* InGaZnO₄ (amorphous, low density, 5.53 g/cm³), Ga atom (bonded to 4 O; 3.99 Å from the defect) at interstitial H (charge -1; as a hydroxyl; nearest metals In at 2.5 Å, In at 2.7 Å, Zn at 2.7 Å, In at 2.7 Å and In at 2.9 Å): r²SCAN (remark: such values missed their lab check; a learned potential made the glass; metals trap two of the electrons, and in HSE06 such forms are almost never as stable as charge +1; includes a lasting rearrangement of the glass) gallium-71 quadrupolar coupling C_Q -25.2 MHz, asymmetry parameter η of the electric field gradient tensor 0.49